We ran PET-OMAD-S (machine-learned potential) on AgCa2 (I4/mcm, No. 140) and found that its G_VRH is 16.09 GPa, its VRH Young's modulus is 40.88 GPa, its elastic stiffness c11 is 52.46 GPa, its elastic stiffness c12 is 21.29 GPa, its elastic stiffness c13 is 19.11 GPa and its elastic stiffness c33 is 44.19 GPa. We ran PBEsol on TlCrVI6 (P312) and found that its formation energy from the elements is -0.63 eV per atom. When a (0 1 0) slab of MoTiV2O8 (Immm, No. 71) (9.8 Å slab) is calculated with r2SCAN, the mean distance to the closest neighbouring atom is 1.877 Å, the distance between the top and bottom atomic planes of the slab is 8.931 Å and the shortest interatomic distance d_min is 1.781 Å. When the (001) surface of SrPtIn (P213) (14.0 Å film) is calculated with HISS, the computed electronic band gap is 0.00 eV. We ran OFR2 on a sheet of NbTe2 (P63/mmc) (3 layers) and found that its electron work function is 4.63 eV. When the (001) surface of Mn5Fe2 (C2/c) (15.6 Å film) is calculated with PBEsol (remark: doubtful), the surface energy is 3.66 J/m^2. When ZrHf2S2Se4 (C2/m, No. 12) is calculated with GLLB-SC, the harmonic mean of the directional hole effective masses is 0.332 mₑ. When substitutional Li on the Zn site in SnZnRh4Sc2 (R-3m, No. 166) (1 in every 4 substituted) is calculated with N12 (remark: doubtful: it includes the strain energy of another functional's geometry), the substitution energy is 0.90 eV. We ran r2SCAN on a (11-20) slab of AlNb4GeC2 (P-6m2, No. 187) (6.3 Å slab) and found that its surface energy is 2.45 J/m^2. When Mn3WO6 (R-3) is calculated with AK13 (remark: not the ground state), the computed max. energy gap near EF is 1.318 eV and the computed E_LUMO − E_HOMO is 1.318 eV. We ran PBEsol on a neutral Zr vacancy defect in Zr3Hf2Sb3 (P63/mcm, No. 193) (32-atom supercell) and found that its average DOS within approximately ±0.4 eV of the Fermi level is 0.729 states/eV per atom. We ran HSE06 on Hg9Cd3S10Se2 (Pm, No. 6) (remark: doubtful: it includes the strain energy of another functional's geometry) and found that its alloy formation enthalpy from the R3m parent compounds Cd6S5Se and Hg6S5Se is -0.679 meV per atom.